First-principles data

HSE06 on r²SCAN geometries predicts that the (111) ISF in zinc monosulfide in F$\bar{4}$3m (3% compressive strain normal to the plane, including the work done against the constant normal stress) (remark: not checked against measurements) has a fault energy per unit area of 11.4 mJ/m².